First-principles data

compound  case  method  remark  EB(O 1s) (adsorbate-free surface E_vac = 0, calibrated to one experimental line) [eV]  EB(O 1s) − EB(substrate O 1s) [eV]
OH-terminated amorphous HfO2 (6.7 OH nm⁻²)  surface O atom (bonded to 3 Hf, and to Hf of the adsorbate; 2.6 Å below the adsorbate-free surface's top heavy atom) beside the adsorbed product of the step O-H* + O-Hf(NEtMe)3* → (O)2Hf(NEtMe)2* + HNEtMe (earlier: Hf(NEtMe)4 binds at O-H and loses NEtMe as HNEtMe), adsorption density 0.84 nm⁻²  PBEsol ΔSCF on r2SCAN+rVV10 geometries  its lab check passed, but had no case like this; one small patch, and a learned potential made the glass; the product may have lower forms  534.98  0.47